PBEsol on HSE06 geometries gives an N dangling bond (backed by two Si) (charge -1; 1.8 Å into the amorphous SiO2 from the interface; nearest its centre are N at 0.0 Å, Si at 1.6 Å and Si at 1.6 Å) in a stack of nitrided SiO2 on Si(001) (remark: atoms' shifts narrowly missed their lab check; one small model of the interface) a defect-induced initial-state Si 2p core-level shift for one atom 3.7 Å from the defect center of -0.57 eV.